DFT results

According to HSE06 on r2SCAN geometries, rutile-phase GeO2 (space group P42/mnm) with 6.25% of the Ge atoms replaced by Ti (2.2×10²¹ cm⁻³) (non-SOC calculation, ordered array of neutral impurities, host at its undoped r2SCAN lattice constants) (remark: not checked against measurements) has a free-carrier-to-dopant ratio n_free/N_dop (carriers in host bands) of 0.00, a computed host bandgap before doping of 3.719 eV and a computed E_LUMO − E_HOMO of the doped cell over the sampled k-points of 3.977 eV.